[HISS] oxygen-vacancy–nitrogen complex near the interface of amorphous-Al₂O₃-capped monolayer WSe₂, 1.7 Å into the amorphous Al2O3 from interface 1 (remark: one site in one model; shallow levels aren't counted): energetically favoured defect charge q throughout the energy gap of single-layer WSe₂ = -1 e